Compound	System	Theory	Remark	Result
aminated m-HfO2(001) (3.8 bridging NH2/nm², 3.8 bridging OH/nm²)	etch step HCl(g) → Cl (on 1 Hf) + H (on 1 O) (HCl splitting its H-Cl bond, starting over Hf and O), periodic surface cell, 1.06 nm² in area	r2SCAN+rVV10	the surface is metastable, as it has a lower form	ZPE(product) − ZPE(separated reactants) 0.15 eV
otherwise clean silicon (001)-(2×1) surface	reaction H* + H* → H2(g) (recombinative desorption) at facing atoms of two dimer rows (Si-H and Si-H), slab model with a 2.36 nm² lateral cell	r2SCAN+rVV10	a bare dimer is flat rather than buckled in some state; a state with two lone dangling bonds may have a lower, spin-polarized form	ZPE correction to the reaction energy, with separated products as the final state -0.16 eV
amorphous SiO2 with 4.1 OH per nm²	reaction O-H* + SiMe2(NMe2)2 → O-SiMe2(NMe2)* + HNMe2 (first ligand exchange), 1.45 nm² cell	r2SCAN+rVV10	one patch of a glass that a learned potential made; other bonds change too	ZPE contribution to the overall reaction energy, with reactants and products both at infinite separation 0.05 eV
Si(001)-(2×1) with all other surface sites capped by Cl	reaction GeH2(g) → GeH2* (addition to dangling bonds; the Ge atom bridges the two sites) at the two atoms of one dimer (bare Ge and bare Ge), slab model with a 2.36 nm² lateral cell	r2SCAN+rVV10	-	ZPE contribution to the overall reaction energy, from the separated reactants to the product 0.15 eV